Calculated properties

Within rev-vdW-DF2, the reaction AlH3(N(CH3)3)* → AlH2(N(CH3)3)* + H* on Al/Ru-terminated RuAl(110) (remark: it probably has a faster way to split) is found to have a Al-H distance in the transition state (breaking bond) of 2.48 Å, a magnitude of the transition state's imaginary frequency (rigid slab) of 420 cm-1, a net Bader charge on the adsorbate in the transition state of 0.61 e and a zero-point correction to the forward barrier of -0.05 eV.
Within rev-vdW-DF2, the reaction AlH3(N(CH3)3)* → AlH2(N(CH3)3)* + H* on Al-terminated Al3Ti(110) precovered with 6.4 I per nm² (1.4 nm² of surface per periodic cell) (remark: the layer has a lower arrangement that the search missed) is found to have a Al-H distance in the transition state (breaking bond) of 2.94 Å, a magnitude of the transition state's imaginary frequency (rigid slab) of 258 cm-1, a net Bader charge on the adsorbate in the transition state of -0.22 e and a zero-point correction to the forward barrier of -0.04 eV.
Within rev-vdW-DF2, the reaction AlH* → Al* + H* on Al/Cu-terminated θ-CuAl2(101) is found to have a Al-H distance in the transition state (breaking bond) of 2.01 Å, a magnitude of the transition state's imaginary frequency (rigid slab) of 433 cm-1, a net Bader charge on the adsorbate in the transition state of -0.30 e and a zero-point correction to the forward barrier of -0.04 eV.
Within rev-vdW-DF2, the reaction AlH2(Cp)* → AlH(Cp)* + H* on Al-terminated NiAl(100) is found to have a Al-H distance in the transition state (breaking bond) of 2.76 Å, a magnitude of the transition state's imaginary frequency (rigid slab) of 613 cm-1, a net Bader charge on the adsorbate in the transition state of -3.19 e and a zero-point correction to the forward barrier of -0.09 eV.